HSE03 gives CuInSn₂O₆ (Amm2) a net magnetization of 0.0 Bohr magnetons per atom.
r2SCAN meta-GGA gives CaFeSi2O6 (C2/c) (-2.25% uniaxial strain along [001]) a net magnetization of 0.4 Bohr magnetons per atom.
PBE+U gives V₄Cr₂Co₃O₁₈ (P1̄) a net magnetization of 0.2 Bohr magnetons per atom.
DFT (PBEsol) gives MnFeGe₄ (I422) (-1% isotropic strain within the (100) plane) a net magnetization of 0.4 Bohr magnetons per atom.
HSE06 hybrid DFT gives Mg₂CdCo₃O₆ (R3) (remark: not the ground state) a net magnetization of 0.8 Bohr magnetons per atom.
r2SCAN meta-GGA predicts that B2 ZnEr has a net magnetization of 1.4 Bohr magnetons per atom.
SCAN gives MnFePt₆ (P4/mmm) (+0.8% isotropic strain within the (100) plane) a net magnetization of 1.2 Bohr magnetons per atom.
r2SCAN meta-GGA gives Ba2RuSnO6 (P4/mmm) (remark: doubtful) a net magnetization of 0.2 Bohr magnetons per atom.
PBE+U predicts that CuCoFeF6 (P321) has a net magnetization of 0.2 Bohr magnetons per atom.
PBE+U predicts that Gd₃Al₃B₂Si (P6₃/mmc) has a net magnetization of 0.0 Bohr magnetons per atom.
DFT (PBEsol) predicts that Fe4Co3Ni (Pmm2) has a net magnetization of 1.9 Bohr magnetons per atom.
DFT-LDA gives MoCo (Pm3̄m) a net magnetization of 0.8 Bohr magnetons per atom.
PBE+U gives Li₂MgNiF₇ (Imma) a net magnetization of 0.0 Bohr magnetons per atom.
DFT (PBEsol) predicts that AuNiO₂ (P6₃/mmc) (uniaxially strained by +3% along [11̄00]) has a net magnetization of 0.2 Bohr magnetons per atom.
r2SCAN meta-GGA gives TlZnCoF₆ (P3̄1c) a net magnetization of 0.0 Bohr magnetons per atom.
PBE+U predicts that K2Mn2O3F2 (C2/m) has a net magnetization of 0.9 Bohr magnetons per atom.
DFT (PBE) predicts that an isolated sheet of Zr₂VWSe₈ (remark: not the ground state; doubtful) has a net magnetization of 0.2 Bohr magnetons per atom.
r2SCAN meta-GGA gives BaSrRuTiO₆ (P4/nmm) a net magnetization of 0.2 Bohr magnetons per atom.
DFT (PBE) gives Ba2CuCrF8 (Fmmm) (-1.5% biaxial strain in the (100) plane) a net magnetization of 0.4 Bohr magnetons per atom.
HSE06 hybrid DFT predicts that V₂WTiO₈ (Pm) has a net magnetization of 0.2 Bohr magnetons per atom.
revPBE predicts that MgCu₃O₄ (Amm2) has a net magnetization of 0.0 Bohr magnetons per atom.
RPBE gives FeNiO2 (C2/m) (+1% uniaxial strain along [010]) a net magnetization of 0.0 Bohr magnetons per atom.
DFT (PBEsol) gives MnFe₃ (Cmmm) a net magnetization of 1.8 Bohr magnetons per atom.
WC gives Fe3Co2Pt (P-3m1) a net magnetization of 2.1 Bohr magnetons per atom.
DFT (PBEsol) predicts that Fe₂CoPd (P4/mmm) has a net magnetization of 1.9 Bohr magnetons per atom.
r2SCAN meta-GGA predicts that CsRb₂FeO₃ (C2/m) has a net magnetization of 0.0 Bohr magnetons per atom.
DFT (PBEsol) predicts that TiAuLi₂ (P4/mmm) has a net magnetization of 0.4 Bohr magnetons per atom.
r2SCAN meta-GGA predicts that MnP-type iron arsenide (+1.2% isotropic strain within the (010) plane) has a net magnetization of 0.0 Bohr magnetons per atom.
r2SCAN meta-GGA gives Fe₇Pd (Cmmm) a net magnetization of 2.4 Bohr magnetons per atom.
SCAN gives VPtSi (F4̄3m) a net magnetization of 0.3 Bohr magnetons per atom.
PBE+U predicts that CsFeSe₂O₈ (P321) has a net magnetization of 0.0 Bohr magnetons per atom.
r2SCAN meta-GGA gives Mn6AlGaC2 (Fm-3m) a net magnetization of 1.7 Bohr magnetons per atom.